Simulation summary

DFT-r2SCAN predicts that the Σ99 (7 7 10)[1-10] symmetric tilt grain boundary in bcc W (remark: this method missed its lab check) has a GB energy of 2.557 J/m^2 and an excess volume per area, ΔV/A of 0.24 angstrom.
transition-state theory on rev-vdW-DF2//r²SCAN+rVV10 predicts that the reaction BuSH → SBu* + H* (by S-H scission; BuSH = butanethiol) on bare Ru(0001) (1.01 nm² cell, gas at 10 Pa) (remark: this method missed its lab check on sticking probabilities) has an Arrhenius activation energy at 250 °C, relative to the adsorbed state of 0.10 eV, a log k (base 10, k in s⁻¹) for the surface reaction from the adsorbed state at 250 °C of 11.4, a lg(k_rev/s⁻¹), T = 250 °C of -2.2 and a log10 of the reaction probability at 250 °C of 0.0.
PBEsol on rescaled r²SCAN geometries predicts that a free-standing 0.46 nm diameter [100] nanowire of RhSi (P213) (6 atoms per repeat, as Rh3Si3) (remark: partly reconstructed from the ideal cut) has a density of states at the Fermi level of 0.535 states/(eV atom).
r²SCAN+rVV10 gives Au_2/TiN(100) (clean surface) (most stable horizontal arrangement) (remark: the program warned about an electronic state) a minimum intra-cluster Au-Au bond length of 2.82 angstrom, a minimum distance to surface Ti atoms of 2.55 angstrom, a Bader net charge on the supported cluster (positive = electron-deficient) of -1.09 e, a cluster-projected net spin moment, Hirshfeld scheme of 0.0 μB and an energy to detach the cluster from the support with its shape held frozen (positive if bound) of 3.73 eV.
B2GP-PLYP-D3(BJ)//ωB97X-D3(BJ) gives the gas-phase dissociative electron attachment e⁻ + IrCp(CO)2 → IrCp(CO)⁻ + CO (remark: not checked against measurements) a minimum energy thermochemically required for the reaction at 0 K of 1.42 eV.
ωB97X-D3(BJ) gives the reactant complex of the gas-phase abstraction Ir(EtCp)(cod) + CH3 → Ir(cyclo[C(CHCH3)CHCHCHCH])(cod) + CH4 (doublet; cod: 1,5-cyclooctadiene) a distance between the C and H atoms whose bond is broken in the reaction of 1.10 angstrom, a C-H MBO (bond broken on reaction) of 0.94, a separation of the carbon and hydrogen atoms between which the reaction forms a bond of 2.95 angstrom and a Mayer bond order of the C–H bond formed in the reaction of 0.00.
RPBE on rescaled r²SCAN geometries gives a free-standing 1.75 nm thick (100) film of CoSi (P213) (32 atomic layers, both faces Co/Si-terminated and cut 0.87 Å above the next Co/Si layer, 300 K, current along the more conductive in-plane <100> axis) (remark: not checked against measurements; functionals differ widely on its moments) a Sharvin conductance per unit width with EF shifted by -0.2 eV of 6.33 G₀/nm, a Sharvin conductance per unit width with EF shifted by -0.1 eV of 5.45 G₀/nm, a Sharvin conductance per unit width with EF shifted by +0.1 eV of 5.01 G₀/nm and a Sharvin conductance per unit width with EF shifted by +0.2 eV of 4.85 G₀/nm.
ωB97M-V//ωB97X-D3(BJ) predicts that gaseous MgH2 (name: magnesium dihydride) (remark: not checked against measurements) has a vertical IE of 9.84 eV and a first adiabatic ionization energy (cation fragmented but still loosely held together) of 7.46 eV.
G₀W₀@r²SCAN + r²SCAN relaxation energies gives interstitial Mo in anatase TiO2 (I41/amd) (remark: a lower state may be missing; less sure for a partly filled d or f shell; the host's gap is unsure; not converged with the cell's size; not checked against measurements) a (3+/2+) CTL above the VBM of 2.84 eV.
DFT-PBEsol predicts that the Zr adatom on Si/Zr-terminated C49 ZrSi2(001) (ideal cut) (remark: the same calculation in r2SCAN missed its lab check on pure metals' adatoms; its lowest form is Zr on Si's site plus Si adatom; a lower path may exist; uses lower magnetic states in which it wasn't relaxed; this ideal face wouldn't be stable in equilibrium) has an Em (∥ [100]) of 1.14 eV, a diffusion activation energy Q = E_f + Em along [100], stoichiometric crystal at 300 °C of 3.19 eV, a saddle-point energy for migration along [100] relative to the path's lowest metastable state of 1.10 eV, an E_saddle (along [100], relative to the unreconstructed defect) of 1.14 eV, an Em (⊥ [100]) of 3.27 eV and an Ea of diffusion ⊥ [100], formation energy included, stoichiometric crystal at 300 °C of 5.33 eV.
DFT-r2SCAN gives a N–Sr defect pair (N_O–Sr_Hf) in monoclinic HfO2 (charge +3, at a 3-fold site of O, C1 symmetry, local vibrational mode: the highest of 2, mainly a stretch of O-N) (remark: its lab check passed, but had no case like this) an isotopic shift in harmonic frequency on replacing the defect's ¹⁴N with ¹⁵N of -25.9 cm^-1 and a ¹⁶O → ¹⁸O isotope shift of the harmonic frequency for an O atom 1.25 Å from the defect N atom of -26.8 cm^-1.
RPBE//rev-vdW-DF2 predicts that the reaction C2H2* → 2 CH* on Rh(111) precovered with 4.0 C per nm² (1.01 nm² cell) (remark: not checked against measurements) has a ΔE of reaction with adsorbates at infinite separation of -0.26 eV.
PBEsol on HSE06 geometries predicts that an Y-on-Si substitution (Y_Si) in beta-N4Si3 (P63/m) (charge +1, spin 1, about Cs symmetry, nucleus: N with 3 Si at 1.73 to 1.75 Å, 2.59 Å from the atom with the most spin) has an a_iso(¹⁴N) of 4.77 MHz, a ¹⁴N dipolar HFCC A_dip (A∥ = A_iso + 2A_dip) of 3.11 MHz, a quadrupolar coupling constant CQ for nitrogen-14 of -1.59 MHz and a Voronoi spin population of the atom of 0.120 electrons.
r²SCAN on r²SCAN+rVV10 geometries predicts that 2H-MoSe2 (P63/mmc) with As on 6.25% of the Se sites (2.0×10²¹ cm⁻³) (bulk layered crystal, periodic array of neutral dopants, at the undoped r2SCAN+rVV10 lattice, no spin-orbit coupling) (remark: the same calculation in HSE06 missed its lab check) has a calculated doping-induced band gap change between the host-like band edges of -0.209 eV.
DFT-PBEsol predicts that interstitial As (As_i) in sinoite (N2OSi2) (at the global minimum of its migration energy profile) (remark: a rival form or path lies close; not checked against measurements) has a relaxation volume ΔV_rel of the -1 charge state, Fermi energy at the valence band edge of 11.5 Å³ and an Ω_rel for q = -1 with EF at the conduction-band minimum of 1.2 Å³.
r²SCAN with HSE06 band edges gives interstitial Zn (Zn_i) in ordered Sc0.125Al0.875N (Cm) (alloy with ordered site occupancies) (remark: a lower state may be missing; such peaks were too low in GaN) an Eem (radiative h⁺ capture, initial charge 0) of 2.69 eV.
r²SCAN ΔSCF gives a F–Ga defect pair (F_O–Ga_Hf) in ordered Hf0.5Zr0.5O2 (Pc) (polar orthorhombic phase, Hf and Zr in alternate (001) planes, charge 0, on the O site with 2 Hf at 2.04 to 2.13 Å and 1 Zr at 2.17 Å, atom: F with 1 Hf at 2.07 Å, 1 Zr at 2.21 Å, 1 Ga at 2.42 Å and 3 O at 2.47 to 2.66 Å, part of the defect) (remark: such values missed their lab check, which had only other elements) a F 1s binding energy minus that of fluorine substituting for oxygen in charge state +1 of -0.61 eV, an initial-state F 1s binding-energy shift with respect to the F_O defect with charge +1 of -0.58 eV and a core-hole screening contribution to the F 1s binding-energy shift with respect to substitutional F_O with charge +1 of -0.03 eV.
ωB97X-D3(BJ) predicts that the transition state of the gas-phase oxidative addition Ru(C2H5)Cp(CO) + HCl → RuH(C2H5)CpCl(CO) (on the singlet potential energy surface) has an absolute frequency of the imaginary mode of 557 cm^-1 and a Σq_Hirshfeld (atoms of reactant 1) of -0.13 e.
DFT-PBEsol predicts that rutile TiO2 with 1 Nd for Ti and 1 F for O in 8 formula units (lowest arrangement found, stress-free, space group P1) (remark: not checked against measurements; the rutile cell is partly reconstructed) has a lowest zone-center optical phonon frequency of the 24-atom cell without LO-TO splitting of 93 cm^-1 and a maximum optical phonon frequency at Γ (24-atom cell, LO–TO splitting neglected) of 819 cm^-1.
harmonic transition-state theory on r²SCAN+rVV10//rev-vdW-DF2 gives *Mo(NH2)I2 → *MoI2 + *NH2 on β-Mo2N(001) (Mo/N-terminated) (remark: the same calculation in rev-vdW-DF2 missed its lab check on barriers; the program warned about an electronic state; the barrier may be far too high, as the path may not begin at the reactant's lowest pose) a log10 of the forward rate constant in s⁻¹ at 200 °C of 4.6, a log10 of the forward rate constant in s⁻¹ at 300 °C of 6.2, a log10 of the forward rate constant in s⁻¹ at 400 °C of 7.3 and a log10(k_rev/s⁻¹) at 300 °C, per site at unit coverages of 9.5.
r²SCAN+rVV10 gives wurtzite GaN with Zn on 33.3% of the cation sites and Ta on 16.7% of the cation sites (stress-free, one quasi-random Ga24Zn16Ta8N48 cell) a crystal density of 6.993 g/cm3, an effective polar phonon frequency perpendicular to the c axis of 502 cm^-1 and an effective polar phonon frequency along c of 447 cm^-1.
transition-state theory on rev-vdW-DF2//r²SCAN+rVV10 predicts that the reaction SiMe3(NMe2) → SiMe3* + NMe2* (with further changes of bonds; SiMe3(NMe2) = (dimethylamino)trimethylsilane) on hydroxylated hexagonal La2O3(0001), with 10.0 OH per nm² (1.20 nm² cell, gas at 10 Pa) (remark: this method missed its lab check on sticking probabilities; other bonds change too; the slab has a lower form; the surface has many forms, and lower ones may exist; with estimated vibrations) has a base-10 logarithm of the per-site net rate in s⁻¹ at 150 °C, assuming no competing reactions of -9.5, a base-10 logarithm of the per-site net rate in s⁻¹ at 250 °C, assuming no competing reactions of -8.3, a base-10 logarithm of the per-site net rate in s⁻¹ at 350 °C, assuming no competing reactions of -7.5 and a base-10 logarithm of the per-site net rate in s⁻¹ at 450 °C, assuming no competing reactions of -7.1.
r²SCAN on r²SCAN+rVV10 geometries gives the reaction Si-Si + HF → Si-F + H-Si of one molecule with one Si-Si bond in hydrogenated amorphous silicon, with 10% H (modelled as H12Si108) (at one 2.36 Å bond picked as typical, with the attacked Si bonded to 4 Si, and the leaving Si to 4 Si at angles of 88°, 102° and 111° to the bond) (remark: barely checked against measurements; a learned potential made the glass; probably about 0.2 eV too low, to judge by coupled cluster on molecules; the highest of 2 saddles) an activation energy relative to the molecule's lowest-energy state next to the bond of 1.01 eV.
r²SCAN+rVV10 predicts that the band of the symmetric C-H stretch of CH3 bonded to C (3 modes per cell) at the reacting site after the step Ge-H* + Hf(NEtMe)4 → Ge-Hf(NEtMe)3* + HNEtMe on Ge(100)-(2×1), with one H on each dimer atom (1.3 nm² cell) (remark: the product may have lower forms) has an intensity-weighted average harmonic wavenumber of 3018 cm^-1, an anharmonic wavenumber estimated from a Morse potential of 2888 cm^-1 and a harmonic frequency of the deuterated isotopologue (D replacing H) of 2167 cm^-1.